We ran r2SCAN on an O atom (bonded to 2 In and 2 Zn; 3.85 Å from the defect) at interstitial H (charge -1; as a hydroxyl; nearest metals Zn at 2.5 Å, Zn at 2.5 Å, In at 2.6 Å, Ga at 2.7 Å and Ga at 2.9 Å) in low-density a-InGaZnO4 model with ρ = 5.53 g·cm⁻³ (remark: not checked against measurements; a learned potential made the glass; metals trap two of the electrons, and in HSE06 such forms are almost never as stable as charge +1; without the cell's charged background, about 0.2 eV higher per unit of positive charge; with the core hole its sign may differ) and found that its initial-state O 1s binding energy relative to the average for oxygen in the defect-free film is 0.39 eV and its ΔE_B(O 1s, initial state) with respect to the same site in the defect-free cell is 0.23 eV.
We ran r2SCAN+rVV10 on the reaction O-H* + Ru(dmbd)(CO)3 → O-Ru(CO)3(dmbd·H)* (Ru(dmbd)(CO)3 = tricarbonyl(2,3-dimethylbutadiene)ruthenium) at a full inhibitor layer of acetic acid (bound by AcOH + OH* → C2H3O2* + H2O; 3.4 per nm²) on amorphous SiO2 with 4.1 OH per 100 Å² of surface (1.45 nm² cell) (remark: not checked against measurements; one patch of a glass that a learned potential made; the slab has a lower form) and found that its saddle-point energy relative to the isolated reactants is 2.02 eV, its activation barrier relative to the adsorbed state is 2.80 eV and its reaction energy to the adsorbed products, relative to the separated reactants is 0.17 eV.